First-principles data

Calculations on a (103)-oriented surface of α-thorium disilicide with r²SCAN yield a specific surface energy of 0.90 J/m2. Calculations on a (221)-oriented surface of Hf2MnSi2 in #127 with r²SCAN yield a specific surface energy of 2.09 J/m2. With r2SCAN+D4, we obtain for a (0001)-oriented surface of Sb16Te3 in #166 a specific surface energy of 0.18 J/m2. Calculations on a (102)-oriented surface of AgMg2InTe4 in #121 with r²SCAN yield a specific surface energy of 0.35 J/m2. With r2SCAN+rVV10, we obtain for a (10-16)-oriented surface of ZrSnSe4 in #164 a specific surface energy of 0.42 J/m2. Calculations on a (10-12)-oriented surface of ZrCu2P2 in #164 with r²SCAN yield a specific surface energy of 0.89 J/m2. With r²SCAN, we obtain for a (211)-oriented surface of antiperovskite Fe3RhN a specific surface energy of 2.09 J/m2. With r2SCAN+rVV10, we obtain for a (010)-oriented surface of NiGeSb in #14 (non-spin-polarized) a specific surface energy of 1.14 J/m2. With r²SCAN, we obtain for a (100)-oriented surface of Hf3ZrBN3 in #221 a specific surface energy of 1.68 J/m2. Calculations on a (310)-oriented surface of A15 niobium-tin in #223 with r2SCAN+rVV10 yield a specific surface energy of 2.37 J/m2. With r²SCAN, we obtain for a (101)-oriented surface of TiRh in #123 a specific surface energy of 1.76 J/m2. With r²SCAN, we obtain for a (21-31)-oriented surface of CaPd2Au3 in #191 a specific surface energy of 1.10 J/m2. With r²SCAN, we obtain for a (100)-oriented surface of Bi16GeO19(SO3)7 in #1 a specific surface energy of 0.50 J/m2. Calculations on the (001) surface of K2TeO4 in I4/mmm with r²SCAN yield a specific surface energy of 0.21 J/m2. Calculations on a (11-1)-oriented surface of ordered CuInTe0.5S1.5 in #5 with r2SCAN+rVV10 yield a specific surface energy of 0.57 J/m2. Calculations on a (201)-oriented surface of Lu2Au2Sn in #127 with r²SCAN yield a specific surface energy of 1.09 J/m2. Calculations on a (11-22)-oriented surface of LiY3Zn2 in #164 with r²SCAN yield a specific surface energy of 1.13 J/m2. Calculations on a (11-20)-oriented surface of URhGa in #189 with r²SCAN yield a specific surface energy of 1.46 J/m2. With r2SCAN+U+rVV10, we obtain for a (100)-oriented surface of Cu5FeO8 in #216 a specific surface energy of 1.09 J/m2. With r²SCAN, we obtain for a (100)-oriented surface of Mn3Co4Ge in #139 a specific surface energy of 2.20 J/m2. With r2SCAN+U, we obtain for a (10-11)-oriented surface of CrThSbO6 in #163 a specific surface energy of 1.56 J/m2. Calculations on the (110) surface of Mg15WSi16O48 in Cm with r²SCAN (remark: perhaps lowered by a distortion) yield a specific surface energy of 1.11 J/m2. Calculations on the (001) surface of LaNd3Ga4O12 in Pm with r²SCAN yield a specific surface energy of 1.40 J/m2. With r2SCAN+rVV10, we obtain for a (113)-oriented surface of Cu16Cd7CoSn8Te16S16 in #42 (remark: may be polar) a specific surface energy of 0.51 J/m2.